Within LDA, D022 TaPd3 is found to have a calculated band gap of 0.0 eV.
A sheet of MoTe2 (-2.4% biaxial strain in its plane) was studied in LDA (remark: without LO-TO splitting), where its highest zone-center phonon frequency equals 301 cm⁻¹.
rhombohedral AlIn3SbP3 [R3m] was studied in PBE0@PBE, where its calculated smallest direct gap equals 1.551 eV.
Within GFN1-xTB (tight binding), cubic ordered Sn0.25Si0.75C [P-43m] (at 4 GPa) is found to have a calculated smallest direct gap of 2.093 eV.
Within MACE-MPA-0 (machine-learned potential), tetragonal La2NiS4 [I4/mmm] (-3% uniaxial strain along [001]) is found to have an energy relative to the unstrained cell of 8.227 meV/atom and a uniaxial stress, positive in tension of -3.772 GPa.
trigonal Cd2Hg2S3Te [P3m1] was studied in HSEsol (remark: doubtful: the run may have ended in a false, metastable or unconverged electronic or spin state), where its calculated smallest direct gap equals 0.173 eV.
anti-CdI2-type Ag2O was studied in revPBE+D3(BJ), where its density of states at the Fermi level equals 0.687 states/eV per atom, its mean Fermi velocity equals 3.606 10⁵ m/s, its shear modulus (Hill average) equals 29.25 GPa, its Young's modulus (Hill average) equals 80.90 GPa, its elastic constant C11 equals 141.2 GPa and its elastic constant C12 equals 74.85 GPa.
An atomically thin sheet of GeS (on the lattice of GeSe) was studied in PBE, where its lowest optical phonon at the zone centre (negative if imaginary) equals 79.41 cm⁻¹.
P2O3 [P42/mcm] was studied in r2SCAN, where its density equals 3.367 g/cm³, its mean distance to the nearest neighbour equals 2.032 Å, its lattice constant a equals 4.712 Å, its lattice constant c equals 4.883 Å and its mean distance from the P site to its 6 nearest neighbours equals 2.047 Å. Measurements on P2O3 (monoclinic, P21/m) find a density of 2.136 g/cm³ (293 K).
PtNi3GeSi3 [Pm] (+0.8% biaxial strain in the (001) plane) was studied in r2SCAN, where its density of states within about 0.2 eV of the Fermi level equals 0.295 states/eV per atom.
HfN [Fm-3m] (on the lattice of TiN) was studied in PBE, where its elastic constant C44 equals 147.3 GPa, its Poisson's ratio (Hill average) equals 0.307, its longitudinal speed of sound in a polycrystal equals 7.487 km/s, its transverse speed of sound in a polycrystal equals 3.953 km/s and its elastic Debye temperature equals 619.3 K. Experimentally, unstrained HfN (NaCl type, Fm-3m) has a Debye temperature of 291 K (298 K, diffraction, X-ray Debye-Waller factors). Experimentally, unstrained HfN (cubic, Fm-3m) has a Poisson's ratio of 0.25.
WHf3Te8 [Imm2] was studied in rev-vdW-DF2, where its density equals 8.371 g/cm³, its mean distance to the nearest neighbour equals 2.837 Å, its lattice constant a equals 3.776 Å, its lattice constant b equals 27.79 Å, its lattice constant c equals 6.579 Å and its mean distance from the Hf site to its 6 nearest neighbours equals 2.883 Å.